Calculated properties

## GaAs (P4_2/mnm), holes
HSE06+SOC results
absolute Seebeck coefficient S(T = 600 K) at doping level N = 1e+18 cm⁻³: 533 μV K⁻¹
absolute Seebeck coefficient S(T = 600 K) at doping level N = 1e+19 cm⁻³: 339 μV K⁻¹
absolute Seebeck coefficient S(T = 600 K) at doping level N = 1e+20 cm⁻³: 170 μV K⁻¹
absolute Seebeck coefficient S(T = 600 K) at doping level N = 1e+21 cm⁻³: 66 μV K⁻¹

## SrMgSi (Pnma), electrons
r2SCAN+SOC results
remark: The undoped crystal's own electrons and holes change the coefficient by 10 μV/K or more up to 10¹⁸ per cm³ at 300 K, up to 10¹⁹ at 600 K and up to 10²⁰ at 900 K, and the second set's often at heavier doping and lower temperature too. Those values hang on the gap, and on giving electrons and holes the same relaxation time. r2SCAN usually makes a gap too narrow. HSE06 gives these bands a gap of 0.35 eV
absolute Seebeck coefficient S(T = 600 K) at doping level N = 1e+18 cm⁻³: -113 μV K⁻¹
absolute Seebeck coefficient S(T = 600 K) at doping level N = 1e+19 cm⁻³: -261 μV K⁻¹
absolute Seebeck coefficient S(T = 600 K) at doping level N = 1e+20 cm⁻³: -181 μV K⁻¹
absolute Seebeck coefficient S(T = 600 K) at doping level N = 1e+21 cm⁻³: -98 μV K⁻¹

## LiBNH5 (Pbca), electrons
r2SCAN+SOC results
absolute Seebeck coefficient S(T = 600 K) at doping level N = 1e+18 cm⁻³: -518 μV K⁻¹
absolute Seebeck coefficient S(T = 600 K) at doping level N = 1e+19 cm⁻³: -322 μV K⁻¹
absolute Seebeck coefficient S(T = 600 K) at doping level N = 1e+20 cm⁻³: -144 μV K⁻¹

## DyMgIn (P-62m), holes
r2SCAN+SOC results
remark: The undoped crystal's own electrons and holes change the coefficient by 10 μV/K or more up to 10²⁰ per cm³ at 300 K, up to 10²¹ at 600 K and up to 10²¹ at 900 K, and the second set's often at heavier doping and lower temperature too. Those values, of which some even have their sign reversed, hang on the overlap, and on giving electrons and holes the same relaxation time. r2SCAN can close a real gap. In the DFT code and without spin-orbit coupling, HSE06 gives these bands no gap
absolute Seebeck coefficient S(T = 600 K) at doping level N = 1e+18 cm⁻³: -27 μV K⁻¹
absolute Seebeck coefficient S(T = 600 K) at doping level N = 1e+19 cm⁻³: -27 μV K⁻¹
absolute Seebeck coefficient S(T = 600 K) at doping level N = 1e+20 cm⁻³: -25 μV K⁻¹
absolute Seebeck coefficient S(T = 600 K) at doping level N = 1e+21 cm⁻³: 33 μV K⁻¹

## Na2P2S6 (P2_1/m), holes
HSE06+SOC results
absolute Seebeck coefficient S(T = 600 K) at doping level N = 1e+18 cm⁻³: 766 μV K⁻¹
absolute Seebeck coefficient S(T = 600 K) at doping level N = 1e+19 cm⁻³: 568 μV K⁻¹
absolute Seebeck coefficient S(T = 600 K) at doping level N = 1e+20 cm⁻³: 370 μV K⁻¹
absolute Seebeck coefficient S(T = 600 K) at doping level N = 1e+21 cm⁻³: 176 μV K⁻¹

## Cu2HgSnSe2S2 (C2), holes
r2SCAN+SOC results
remark: The undoped crystal's own electrons and holes change the coefficient by 10 μV/K or more up to 10¹⁹ per cm³ at 300 K, up to 10²⁰ at 600 K and up to 10²⁰ at 900 K, and the second set's often at heavier doping and lower temperature too. Those values, of which some even have their sign reversed, hang on the gap, and on giving electrons and holes the same relaxation time. r2SCAN can close a real gap. HSE06 gives these bands a gap of 0.49 eV
absolute Seebeck coefficient S(T = 600 K) at doping level N = 1e+18 cm⁻³: -35 μV K⁻¹
absolute Seebeck coefficient S(T = 600 K) at doping level N = 1e+19 cm⁻³: 11 μV K⁻¹
absolute Seebeck coefficient S(T = 600 K) at doping level N = 1e+20 cm⁻³: 216 μV K⁻¹
absolute Seebeck coefficient S(T = 600 K) at doping level N = 1e+21 cm⁻³: 119 μV K⁻¹

## δ-GeS2 (I4_1/acd), holes
r2SCAN+SOC results
absolute Seebeck coefficient S(T = 600 K) at doping level N = 1e+18 cm⁻³: 726 μV K⁻¹
absolute Seebeck coefficient S(T = 600 K) at doping level N = 1e+19 cm⁻³: 527 μV K⁻¹
absolute Seebeck coefficient S(T = 600 K) at doping level N = 1e+20 cm⁻³: 328 μV K⁻¹
absolute Seebeck coefficient S(T = 600 K) at doping level N = 1e+21 cm⁻³: 124 μV K⁻¹

## KAlF4 (P4/mmm), holes
HSE06+SOC results
remark: The holes are so heavy that they may hop rather than move in bands, which the calculation assumes
absolute Seebeck coefficient S(T = 600 K) at doping level N = 1e+18 cm⁻³: 886 μV K⁻¹
absolute Seebeck coefficient S(T = 600 K) at doping level N = 1e+19 cm⁻³: 688 μV K⁻¹
absolute Seebeck coefficient S(T = 600 K) at doping level N = 1e+20 cm⁻³: 490 μV K⁻¹
absolute Seebeck coefficient S(T = 600 K) at doping level N = 1e+21 cm⁻³: 293 μV K⁻¹

## BaGa2As2O7 (R32), holes
HSE06+SOC results
absolute Seebeck coefficient S(T = 600 K) at doping level N = 1e+18 cm⁻³: 801 μV K⁻¹
absolute Seebeck coefficient S(T = 600 K) at doping level N = 1e+19 cm⁻³: 603 μV K⁻¹
absolute Seebeck coefficient S(T = 600 K) at doping level N = 1e+20 cm⁻³: 406 μV K⁻¹
absolute Seebeck coefficient S(T = 600 K) at doping level N = 1e+21 cm⁻³: 217 μV K⁻¹

## TmMgSn (I4/mmm), holes
HSE06 results
absolute Seebeck coefficient S(T = 600 K) at doping level N = 1e+18 cm⁻³: -1 μV K⁻¹
absolute Seebeck coefficient S(T = 600 K) at doping level N = 1e+19 cm⁻³: -1 μV K⁻¹
absolute Seebeck coefficient S(T = 600 K) at doping level N = 1e+20 cm⁻³: -1 μV K⁻¹
absolute Seebeck coefficient S(T = 600 K) at doping level N = 1e+21 cm⁻³: 1 μV K⁻¹

## W3MoSe4S4 (P-6m2), electrons
HSE06+SOC results
absolute Seebeck coefficient S(T = 600 K) at doping level N = 1e+18 cm⁻³: -558 μV K⁻¹
absolute Seebeck coefficient S(T = 600 K) at doping level N = 1e+19 cm⁻³: -360 μV K⁻¹
absolute Seebeck coefficient S(T = 600 K) at doping level N = 1e+20 cm⁻³: -168 μV K⁻¹
absolute Seebeck coefficient S(T = 600 K) at doping level N = 1e+21 cm⁻³: -66 μV K⁻¹

## CaTa2O6 (Pnma), holes
HSE06+SOC results
remark: The holes are so heavy that they may hop rather than move in bands, which the calculation assumes
absolute Seebeck coefficient S(T = 600 K) at doping level N = 1e+18 cm⁻³: 846 μV K⁻¹
absolute Seebeck coefficient S(T = 600 K) at doping level N = 1e+19 cm⁻³: 648 μV K⁻¹
absolute Seebeck coefficient S(T = 600 K) at doping level N = 1e+20 cm⁻³: 450 μV K⁻¹
absolute Seebeck coefficient S(T = 600 K) at doping level N = 1e+21 cm⁻³: 258 μV K⁻¹